a lone Nb atom on free-standing trigonal-prismatic (1H) monolayer MoS$_{2}$ with two O replacing the stacked S pair of one column (where the atom settles on the sheet) was studied in r2SCAN+rVV10, where its Bader charge of Nb equals 1.37 e, its Hirshfeld moment of Nb equals 1.30 μB, its net spin moment equals 1 μB, its shortest Nb-O distance equals 1.85 Å, its shortest Nb-S distance equals 2.45 Å and its shortest Nb-Mo distance equals 2.59 Å. Within DFT (r2SCAN), niobium interstitial in amorphous Si$_{3}$N$_{4}$ (charge state +1, ground-state site in each structural model, averaged over models) (remark: a learned potential made the glass; the guest binds to a flaw of the glass in some cells) is found to have a Bader charge of Nb of 1.58 e and a net spin moment of 1 μB. Within DFT (r2SCAN), substitutional Nb on the Ti site in amorphous Ti$_{47}$N$_{33}$O$_{20}$ (averaged over sites) (remark: a learned potential made the glass) is found to have a Bader charge of Nb of 1.64 e, a Bader volume of Nb of 12.3 Å³, a magnetic moment of Nb of 0 μB and a distance from Nb to its nearest atom of 2.09 Å.